Computed values

Crystal  Space group  System  Method  Result
tetragonal TiWZn₆  No. 123  +3% (001) biaxial strain  DFT (LDA)  electronic DOS in a window of about ±0.2 eV centered on the Fermi energy 0.383 states/eV per atom; strain energy Es 15.66 meV per atom; half-trace of the in-plane stress tensor (compression negative) 6.168 GPa
orthorhombic Ni₄O₅  No. 63  -  DFT-PBEsol  density 6.768 g/cm^3; average nearest-neighbor distance 1.912 Å; unit cell dimension a 2.793 Å; cell length b 9.345 Å; lattice parameter c 11.84 Å; mean bond length between the Ni site and its 6 nearest neighbours 1.995 Å